Formula	Symmetry	System	Theory	Remark	E_f [eV]
rhombohedral AgRh3Ba8	#166	V(Ba)^{0} (next to 3 Rh), 24-atom supercell, elemental reference states	optB88-vdW	doubtful: it includes the strain energy of another functional's geometry	3.17